acid dissociation [Sb(C2O4)(OH)(H2O)] ⇌ [Sb(C2O4)(OH)2]⁻ + H⁺ in water, ligand, in any protonation state: oxalate | DLPNO-CCSD(T)/CBS//B3LYP-D4 plus ωB97M-V/SMD solvation with no outer waters and a literature proton hydration energy (remark: the same calculation in ωB97M-V/SMD missed its lab check; the method's mean absolute error on like measurements is 4.4 log units) | pKa at 25 °C: 3.5
hydrogen-passivated (2×1) reconstruction of the silicon (001) surface, outside the reaction site, reaction SiH2CH3* → SiH* + CH4(g) (elimination from an adsorbed fragment; the group's CH3 leaves with one of its own H atoms) at the two atoms of one dimer (Si-SiH2CH3 and Si-H), surface cell area 2.36 nm² | transition-state theory on r2SCAN+rVV10 (remark: not checked against measurements) | log10 of the rate constant of crossing the barrier in s⁻¹ (400 °C): -6.9 | log10 of the rate constant of crossing the barrier in s⁻¹ (600 °C): -2.2 | log10 of the rate constant of crossing the barrier in s⁻¹ (800 °C): 0.7 | log10 of the rate constant of crossing the barrier in s⁻¹ (1000 °C): 2.7
amorphous multicomponent oxide with In, Ga and Zn cations in a mole ratio of 3:1:1, Ga atom (bonded to 4 O; 3.21 Å from the defect) at an O vacancy (charge 0; the missing O was bonded to 2 In and 2 Zn; nearest metals In at 1.7 Å, Zn at 2.1 Å, In at 2.2 Å, Zn at 2.6 Å and Ga at 3.2 Å) | r2SCAN (remark: not checked against measurements; a learned potential made the glass; with the core hole its sign may differ) | initial-state Ga 1s binding-energy shift (relative to its element's mean in the defect-free film): 0.19 eV | initial-state Ga 1s binding-energy shift (relative to the same atom without the defect): 0.05 eV
the gas-phase dissociative electron attachment e⁻ + WClBr3 → WClBr2⁻ + Br | CCSD(T)//ωB97X-D3(BJ) (remark: not checked against measurements) | thermochemical threshold energy at 0 K: 1.14 eV
polar orthorhombic (Pca21) HfO2 with Ca on 3.12% of the cation sites and compensating vacancies on 1.56% of the O sites, stress-free, one quasi-random Hf31CaO63 cell, single domain, axis 1 the long one and 3 along the polarization as counted from fluorite | PBEsol (remark: not checked against measurements) | piezoelectric constant e33: -1.22 C/m² | piezoelectric constant e31: -1.33 C/m² | piezoelectric constant e32: -1.38 C/m² | piezoelectric constant e15: -0.20 C/m² | piezoelectric constant e24: 0.62 C/m²
otherwise clean Ge(001)-2×1, with its top layer of Si, reaction H* + H* → H2(g) (recombinative desorption) at the two atoms of one dimer (Si-H and Si-H), 2.56 nm² cell | r2SCAN+rVV10 (remark: not checked against measurements) | reaction energy (to the separated products): 2.12 eV | reaction energy (to the adsorbed products, before desorption): 2.07 eV | desorption energy of the gaseous product: 0.05 eV
neutral Co atom interacting with a neutral Y atom in vacuum, lowest-energy spin-unrestricted solution found | scalar-relativistic r2SCAN (remark: spin-contaminated, so the true ground state's may differ) | net number of unpaired spins (1.4 Å apart): 0.00
Al3Sc (scandium trialuminide) in Pm-3m, #221, substrate-free layer, 1.02 nm thick, parallel to the (100) plane, 5 atomic layers thick, Al-terminated top and bottom, top side covered with 6 ordered H adatoms per nm², current in the [011] direction at 300 K | PBEsol on rescaled r2SCAN geometries (remark: not checked against measurements) | ballistic conductance per width: 7.84 G₀/nm | ballistic conductance per cross-sectional area: 0.596 ×10¹⁵ S/m² | ratio to the bulk's ballistic conductance per area: 1.03 | ratio to the bulk's conductivity (at the same constant relaxation time): 0.815 | ratio to the clean film's ballistic conductance (along the same crystal direction): 1.15
wurtzite GaN with 16.7% Zn and 16.7% Hf on the cation sublattice, cell relaxed to zero stress, single Ga32Zn8Hf8N48 SQS, all units switched together via the layered hexagonal phase | PBEsol (remark: the same calculation in r2SCAN+rVV10 missed its lab check; real films switch at far lower fields) | intrinsic coercive field from the path's steepest slope (forward): 22.7 MV/cm | intrinsic coercive field from the path's steepest slope (backward): 23.8 MV/cm
CH2NCHC(CH2)O* + O* -> CH2C(O)CHNCH* + OH* on Cu (111) | optB88-vdW//rev-vdW-DF2 (remark: the same calculation in rev-vdW-DF2 missed its lab check) | activation barrier from the separately adsorbed reactants: 1.13 eV
PbTa3S6 in P6_3/mcm, #193, r2SCAN-relaxed structure | r2SCAN + SOC + Boltzmann transport with a constant mean free path (remark: the same calculation in r2SCAN missed its lab check; so anisotropic that a polycrystal's value can lie far from the mean) | ordinary weak-field Hall coefficient at 295 K (negative if electron-like) (field along a): 9.72 ×10⁻¹⁰ m³/C | ordinary weak-field Hall coefficient at 295 K (negative if electron-like) (field along c): 16.7 ×10⁻¹⁰ m³/C | ordinary weak-field Hall coefficient at 295 K (negative if electron-like) (averaged over directions): 12.1 ×10⁻¹⁰ m³/C
a free-standing (112) film of 5 cation layers cut from tetragonal (P42/nmc) HfO2, indexed on a 3.6 × 3.6 × 5.2 Å cell, bare, held to its symmetry | r2SCAN+rVV10 (remark: not checked against measurements; keeps its phase only while its symmetry is held) | surface stress along the cell's 5.04 Å edge (positive if tensile): -1.53 N/m | surface stress perpendicular to the cell's 5.04 Å edge (positive if tensile): 6.96 N/m | magnitude of the shear surface stress along the cell's 5.04 Å edge: 0.01 N/m
BN (boron nitride) in F-43m, #216, boron monovacancy (V_B), defect charge -3, carrier-phonon scattering not included | HSE06 (partly with r2SCAN force constants) + T-matrix and Boltzmann transport (remark: the same calculation in r2SCAN missed its lab check on dopants that give free carriers; the defect's scattering is probably a little low; a lower structure may have been missed; this charge state may not be the stable one) | lattice thermal conductivity at 300 K (1e17 defects/cm³): 904 W/(m K) | lattice thermal conductivity at 300 K (1e18 defects/cm³): 893 W/(m K) | lattice thermal conductivity at 300 K (1e19 defects/cm³): 803 W/(m K) | lattice thermal conductivity at 300 K (1e20 defects/cm³): 486 W/(m K) | lattice thermal conductivity at 300 K (1e21 defects/cm³): 196 W/(m K)
dried a-SiO2 slab with a free OH coverage of 1.4 nm⁻² and strained Si exposed at the surface, C atom (bonded to 2 O and C) of intact adsorbed EtCOOH, adsorbed at an areal density of 0.69/nm² | r2SCAN ΔSCF on r2SCAN+rVV10 geometries (remark: not checked against measurements; one small patch, and a learned potential made the glass; the surface is metastable, as it has a lower form; at best metastable, as a reacted form is lower) | initial-state part of the C 1s shift (relative to C bonded to 2 O and C in gaseous EtCOOH): 2.19 eV
amorphous multicomponent oxide with In, Ga and Zn cations in a mole ratio of 2:3:1, In atom (neighbours O at 2.04, 2.12, 2.16 and 2.49 Å; nearest metal Ga at 3.09 Å; 1.72 Å from the defect) with the most spin in its sphere at an O vacancy (charge +1; the missing O was bonded to 2 In and 1 Ga; nearest metals In at 1.7 Å, Ga at 1.8 Å, In at 2.5 Å, Ga at 2.9 Å and Zn at 3.0 Å) | LAK on r2SCAN geometries (remark: a learned potential made the glass; this form is never the stable one in HSE06) | net s spin on the atom (in its PAW sphere): 0.074 electrons | net p spin on the atom (in its PAW sphere): 0.061 electrons | net d spin on the atom (in its PAW sphere): 0.005 electrons
ZnInGaO4 in R3m, N on O's site, ordered model, (3 Ga + 1 Zn)-coordinated O site, neutral, 1 unpaired electron, 1e20 defects/cm³, averaged over directions | PBEsol (partly with r2SCAN force constants) + T-matrix and Boltzmann transport (remark: the same calculation in r2SCAN missed its lab check; leaves out scattering by the defect's spin or reorientation; the real, disordered material conducts heat much less well) | lattice thermal conductivity at 300 K (free paths limited by boundaries to 20 nm): 5.34 W/(m K) | lattice thermal conductivity at 300 K (free paths limited by boundaries to 100 nm): 9.49 W/(m K) | lattice thermal conductivity at 300 K (free paths limited by boundaries to 1000 nm): 16.0 W/(m K)
amorphous multicomponent oxide with In, Ga and Zn cations in a mole ratio of 2:1:1, O atom (bonded to 1 In and 3 Zn; 3.10 Å from the defect) at interstitial H (charge -1; as a hydroxyl; nearest metals Zn at 2.5 Å, Zn at 2.6 Å, In at 2.6 Å, In at 2.8 Å and Ga at 2.8 Å) | r2SCAN (remark: not checked against measurements; a learned potential made the glass; metals trap two of the electrons, and in HSE06 such forms are almost never as stable as charge +1; includes a lasting rearrangement of the glass; without the cell's charged background, about 0.2 eV higher per unit of positive charge; with the core hole its sign may differ) | initial-state O 1s binding-energy shift (relative to its element's mean in the defect-free film): 0.13 eV | initial-state O 1s binding-energy shift (relative to the same atom without the defect): 0.04 eV
an isolated pair of neutral Co and Nb atoms, lowest electronic state found, relative to the separate atoms | scalar-relativistic ωB97M-V (remark: not checked against measurements) | interaction energy (1.2 Å apart): 33.28 eV | interaction energy (1.3 Å apart): 18.38 eV | interaction energy (1.4 Å apart): 9.521 eV | interaction energy (1.5 Å apart): 4.465 eV | interaction energy (1.6 Å apart): 1.713 eV | interaction energy (1.8 Å apart): -0.286 eV
Hf0.5Zr0.5O2 with the monoclinic P21/c structure, Lu acceptors on 6.25% of the cation sublattice, O-site vacancies (1.56%) providing charge compensation, cell and ions relaxed to zero stress, single Hf15Zr15Lu2O63 SQS cell | r2SCAN+rVV10 | density: 8.034 g/cm³ | effective polar phonon frequency: 345 cm-1
single Pt atom on freestanding graphene with an alternating N/O-substituted divacancy of 4 rim atoms, TS for passing through the sheet | r2SCAN+rVV10 (remark: the spin state depends on the k-mesh) | Hirshfeld moment of Pt: 0.64 μB | net spin moment: 0.78 μB
amorphous gallium-zinc oxide (5:1 Ga:Zn), Ga atom (bonded to 4 O; 3.94 Å from the defect) at interstitial H (charge +1; as a hydroxyl; nearest metals Ga at 2.5 Å, Ga at 2.5 Å, Zn at 2.6 Å, Zn at 2.9 Å and Ga at 3.1 Å) | r2SCAN (remark: such values missed their lab check; a learned potential made the glass) | quadrupole coupling C_Q of ⁷¹Ga: 10.4 MHz | field-gradient asymmetry η: 0.65
β-gallium(III) oxide, P on the Ga site (PGa), charge +2, at a 4-fold site of Ga, Cs symmetry, atom: the defect's P, with 4 O as neighbours | r2SCAN | on-site force constant (stiffest axis, with all other atoms held): 60.6 eV/Å² | on-site force constant (middle axis, with all other atoms held): 58.1 eV/Å² | on-site force constant (softest axis, with all other atoms held): 53.7 eV/Å²
gas-phase dissociative electron attachment e⁻ + BMe2(AsH3) → BMe(AsH3)⁻ + CH3 | r2SCAN-D4//ωB97X-D3(BJ) (remark: not checked against measurements; the neutral has a lower form) | thermochemical threshold energy at 0 K: 3.24 eV
Cl-covered Ge(001)-2×1, reaction SiH4(g) + Cl* → SiH3* + HCl(g) (exchange with a surface group; the two bonds swap partners) at a surface Ge atom, 2.56 nm² cell | transition-state theory on ωB97M-V//r2SCAN+rVV10 (remark: not checked against measurements) | log10 of the rate of crossing the barrier in s⁻¹ (from the gas at 1 Torr, per free site, 300 °C): -10.2 | log10 of the rate of crossing the barrier in s⁻¹ (from the gas at 1 Torr, per free site, 400 °C): -8.2 | log10 of the rate of crossing the barrier in s⁻¹ (from the gas at 1 Torr, per free site, 500 °C): -6.7
W_2 on clean InP(110), minimum-energy geometry found, adsorbate–surface reaction allowed | r2SCAN+rVV10 (remark: an atom lies within the surface; it reacts with the surface, and a lower structure may well be missing) | shortest W-W distance within the cluster: 3.00 Å | shortest distance to a surface P atom: 2.28 Å | net Bader charge on the cluster: 1.46 e | net Hirshfeld spin moment on the cluster: 0.0 μB | adhesion energy against the free cluster frozen in this shape (positive if bound): 9.52 eV
a (110) superlattice of rutile TiO2 and SnO2, 1 and 1 cation planes in turn, stress-free, space group Pm, the ideal rutile cell's axes a ≤ b | PBEsol on r2SCAN+rVV10 geometries (remark: this method missed its lab check) | optical permittivity along a: 5.20 | optical permittivity along b: 5.20 | optical permittivity along c: 6.29
amorphous indium-gallium oxide (3:1 In:Ga), In atom (neighbours O at 2.10, 2.13, 2.16, 2.26, 2.27 and 2.29 Å; nearest metal In at 3.13 Å; 4.31 Å from the defect) at an O vacancy (charge +1; the missing O was bonded to 1 In and 2 Ga; nearest metals Ga at 1.7 Å, In at 2.1 Å, Ga at 2.1 Å, Ga at 3.2 Å and In at 3.2 Å) | LAK on r2SCAN geometries (remark: a learned potential made the glass; this form is never the stable one in HSE06) | net s spin on the atom (in its PAW sphere): 0.003 electrons | net p spin on the atom (in its PAW sphere): 0.002 electrons | net d spin on the atom (in its PAW sphere): 0.001 electrons
gaseous MnI(CO)5, name: pentacarbonyliodomanganese | ωB97M-V//ωB97X-D3(BJ) (remark: not checked against measurements) | adiabatic electron affinity: 1.41 eV
reaction MoH2Cp2* + O* → MoH2(Cp)* + cyclo[CH(O)CHCHCHCH]* on Mo(110) precovered with 11.4 O per nm², 1.75 nm² surface supercell | RPBE//rev-vdW-DF2 (remark: the layer rearranges into a lower form than its reference; the layer has a lower arrangement that the search missed; the barrier may be far too high, as the path may not begin at the reactant's lowest pose; the barrier may be too low, as DFT didn't follow the whole path; DFT didn't follow the whole path) | activation barrier from the separately adsorbed reactants: 1.46 eV
Ru2Al3 in I4/mmm, #139, randomly distributed Al vacancies, c = 6.0/100 per lattice site, or 10% relative to Al sites only | PBEsol | density of states at the Fermi level: 0.51 states/(eV atom)
neutral Si atom interacting with a neutral Cr atom in vacuum, lowest-energy spin-unrestricted solution found | scalar-relativistic r2SCAN | net number of unpaired spins (0.15 Å apart): 0.00 | net number of unpaired spins (0.2 Å apart): 0.00 | net number of unpaired spins (0.25 Å apart): 0.00 | net number of unpaired spins (0.3 Å apart): 2 | net number of unpaired spins (0.35 Å apart): 0.00 | net number of unpaired spins (0.4 Å apart): 0.00
wurtzite aluminum nitride, H interstitial (H_i), net charge +1 per defect, number density 1 x 10^20/cm^3, scattering by free charge carriers excluded | HSE06 (partly with r2SCAN force constants) + T-matrix and Boltzmann transport (remark: the same calculation in r2SCAN missed its lab check on dopants that give free carriers; the defect's scattering is probably a little low; rough, as an atom is too loosely held to be harmonic) | lattice thermal conductivity at 300 K (perpendicular to c): 141 W/(m K) | lattice thermal conductivity at 300 K (along c): 118 W/(m K)